Simulation summary

trigonal Cs2Y2S3Te [No. 156], (11-20) surface, 10.3 Å film; vdW-DF2; electron affinity 2.4 eV
Ga2BN3 [Imm2], (100) surface, 5.9 Å film; HLE17; electron affinity 4.2 eV